formula; space group; case; method; computed band gap [eV]
SnHgAg2Se3S; Cm; -; HSE06+D3; 0.6
KBS2; R-3c; -; r²SCAN; 3.1
CuMnInSe3 (copper manganese indium selenide); Cm; -; r2SCAN+rVV10; 0.6
Bi2FeO6 (bismuth iron oxide); P321; -; HSE06; 0.8
Ba2InRuO6 (barium indium ruthenium oxide); P-3m1; -; HSE06; 2.6
Ta-W compound Ta2W3; P4/nmm; no spin; r²SCAN; 0.0
KSbClF3; Pbca; -; G0W0 with spin-orbit coupling; 7.4
MgCrO4 (magnesium chromate); Cmcm; -; HSE06; 3.8
PbGeS2; P2_1/c; -; HSE06+D3; 1.9
Rb3AgNb4P8O32; P1; -; HSE06; 3.7
Y4Ti3O12; R-3; -; HSE06; 4.4
CrCuP2Te6; C2; -; HSE06; 0.7